{"compound": "monolayer NbOCl2 (NbOI2 type)", "system": "at +4% strain along the metal-oxygen chain axis with the other axis held, relaxed from a polar start", "method": "r2SCAN+rVV10", "remark": "not checked against measurements", "valence band maximum relative to the vacuum above (at S) [eV]": -6.225, "conduction band minimum relative to the vacuum above (at Y) [eV]": -4.784}
{"compound": "Sr2TiO4:Pb (Ruddlesden-Popper structure, 4 Pb in place of Sr per 4 f.u.)", "system": "lowest arrangement found, stress-free, space group P21/m, the ideal Ruddlesden-Popper cell's axes a ≤ b", "method": "PBEsol on r2SCAN+rVV10 geometries", "remark": "not checked against measurements", "mean Born effective charge of Pb along a [e]": 3.79, "mean Born effective charge of Pb along b [e]": 2.86, "mean Born effective charge of Pb along c [e]": 2.81, "mean Born effective charge of Sr along a [e]": 2.39, "mean Born effective charge of Sr along b [e]": 2.39, "mean Born effective charge of Sr along c [e]": 3.34}
{"compound": "amorphous SiO2 with 4.1 OH per nm²", "system": "band of the Si-O stretch of O bonded to Hf and Si (mixed with the antisymmetric Hf-O stretch of O bonded to Hf and Si; the 2nd highest in wavenumber of 3 such; one mode per cell) at the reacting site after the step O-H* + (O)2HfCl2* → (O)3HfCl* + HCl (earlier: HfCl4 binds at O-H and loses Cl as HCl, then the grafted group loses Cl as HCl to another O-H), 1.5 nm² cell", "method": "rev-vdW-DF2", "remark": "such values missed their lab check in r2SCAN+rVV10; one small patch, and a learned potential made the glass; the product may have lower forms", "harmonic wavenumber [cm-1]": 963}
{"compound": "aqueous [NbOF2(OH)(H2O)2] complex", "system": "distorted octahedral, S = 0", "method": "ωB97M-V/SMD//B3LYP-D4 with no outer waters", "HOMO energy [eV]": -11.430, "LUMO energy (may be a diffuse state) [eV]": 0.617, "continuum solvation energy [kJ/mol]": -145.8, "dipole moment [D]": 13.11}
{"compound": "Si", "space_group": "Fd-3m", "system": "ordered alloy with In on 1 of 16 Si sites, neutral Si15In cell of symmetry F-43m, in tension along [111], other stresses relaxed", "method": "DFT (r2SCAN)", "transverse strain (along [1-10], at 1% tensile strain) [%]": -0.3, "transverse strain (along [1-10], at 2.5% tensile strain) [%]": -0.7, "transverse strain (along [1-10], at 5% tensile strain) [%]": -1.2, "transverse strain (along [1-10], at 7.5% tensile strain) [%]": -1.6, "transverse strain (along [1-10], at 10% tensile strain) [%]": -1.8, "transverse strain (along [1-10], at 12.5% tensile strain) [%]": -2.0}
{"compound": "IrAl", "space_group": "Pm-3m", "method": "PBEsol + defect scattering theory", "remark": "not checked against measurements; may not be converged with the cell's size; spin-orbit coupling would change it; defects are too plentiful for the dilute model", "residual resistivity per at.% of excess Ir (dilute limit, with Al vacancy as the compensating defect) [μΩ cm]": 12.9, "residual resistivity per at.% of excess Al (dilute limit, with Ir vacancy as the compensating defect) [μΩ cm]": 12.1}
{"compound": "AuAl", "space_group": "P21/m", "system": "Al-on-Au antisite defect (Al_Au), Au 2e site, nearest neighbor Al at 2.59 Å, β = 92°", "method": "LAK + defect scattering theory", "remark": "not checked against measurements", "residual resistivity in the dilute limit (averaged over directions) [μΩ cm per at.%]": 7.13}
{"compound": "orthorhombic Sb2Se3", "space_group": "Pnma", "system": "substitutional Si impurity at the Sb site (Si_Sb), 4c Wyckoff site, 5 Se neighbors, mean distance 2.84 Å", "method": "r2SCAN+rVV10 with HSE06 band edges", "remark": "a lower state may be missing; such peaks were too low in GaN; this method missed its lab check on levels", "emission peak if radiative (hole capture at charge -1) [eV]": 0.38}
{"compound": "WC", "space_group": "P-6m2", "system": "randomly placed H atoms on C sites, 11.8 per 100 lattice sites, or 24% of the C sites", "method": "DFT (PBEsol)", "remark": "not fully relaxed", "shortest distance from H to the nearest H [Å]": 1.92, "shortest distance from H to the nearest C [Å]": 2.16, "shortest distance from H to the nearest W [Å]": 1.79, "shortest distance from C to the nearest C [Å]": 2.76, "shortest distance from C to the nearest W [Å]": 2.10, "shortest distance from W to the nearest W [Å]": 2.60}
{"compound": "CH2C(OH)CHCO on Pt(111)", "method": "r2SCAN+rVV10//rev-vdW-DF2", "remark": "the same calculation in rev-vdW-DF2 missed its lab check on binding energies", "harmonic free energy of adsorption at 10 Pa (200 °C) [eV]": -1.86, "harmonic free energy of adsorption at 10 Pa (300 °C) [eV]": -1.54, "harmonic free energy of adsorption at 10 Pa (400 °C) [eV]": -1.23}
{"compound": "a-HfO2 with an OH site density of 6.7 sites/nm²", "system": "reaction O-H* + Ru(tmm)(CO)3 → O-Ru(CO)3(tmm·H)* (Ru(tmm)(CO)3 = tricarbonyl(trimethylenemethane)ruthenium) at a full inhibitor layer of trimethoxy(propyl)silane (bound by Si(nPr)(OMe)3 + H* → SiC5H13O2* + CH4O; 2.5 per nm²), less one molecule per cell,, 1.19 nm² of surface per supercell", "method": "r2SCAN+rVV10", "remark": "not checked against measurements; one patch of a glass that a learned potential made", "transition-state energy (relative to the separated reactants) [eV]": 0.81, "activation barrier (from the adsorbed state) [eV]": 1.51, "shift of the transition-state energy by the inhibitor (inhibited less uninhibited surface, each at its best site) [eV]": 0.51}
{"compound": "reaction of the F⁻ anion with the silicon nitride model compound Si(OH)3-NH2 to break the Si–N bond under aqueous conditions", "system": "extra explicit waters: 3, etchant: 1 M, mechanism: associative", "method": "LC-ωPBE-D3(BJ)/SMD//B3LYP-D4", "remark": "this method missed its lab check; ωB97M-V's Si-N barriers are far below those from measured etch rates", "Gibbs energy barrier at 25 °C (largest rise from the reactants or any minimum reached first) [kJ/mol]": 49.8, "log10 of the Eyring rate per bond in s⁻¹ (25 °C, 1 mol/L of etchant)": 4.1}
{"compound": "fragmentation of an isolated SiF2(NiPr2) molecule into SiF2⁻ and NiPr2 upon electron attachment", "method": "r2SCAN-D4//ωB97X-D3(BJ)", "remark": "not checked against measurements", "thermochemical threshold energy at 0 K [eV]": 1.61}
{"compound": "chlorine-on-oxygen substitutional defect in InGaZnO4 (amorphous)", "system": "mean across sites, EF at CBM, reservoirs ½Cl2 and ½O2", "method": "HSE06 (relaxed in HSE06)", "remark": "a learned potential made the glass; not checked against measurements; some of its traps are shallow in r2SCAN, and may ionise in a larger cell", "formation energy (charge -1) [eV]": 3.13}
{"compound": "Ru", "space_group": "P63/mmc", "system": "off-center F on the Ru site", "method": "r2SCAN + defect scattering theory", "remark": "another form has nearly the same energy", "residual resistivity in the dilute limit (averaged over directions) [μΩ cm per at.%]": 8.59, "residual resistivity in the dilute limit (along a) [μΩ cm per at.%]": 9.26, "residual resistivity in the dilute limit (along c) [μΩ cm per at.%]": 7.25}
{"compound": "amorphous Ga2O3", "system": "H atom (of a hydroxyl; nearest O at 0.968 and 2.42 Å; its O has Ga at 1.92 Å (which has 4 O), Ga at 1.93 Å (5 O)) at interstitial H (charge +1; as a hydroxyl; nearest metals Ga at 2.5 Å, Ga at 2.6 Å, Ga at 2.9 Å, Ga at 3.0 Å and Ga at 3.3 Å)", "method": "LAK on r2SCAN geometries", "remark": "such values missed their lab check, which had only other elements; a learned potential made the glass", "quadrupole coupling C_Q of ²H [MHz]": 0.290, "field-gradient asymmetry η": 0.07}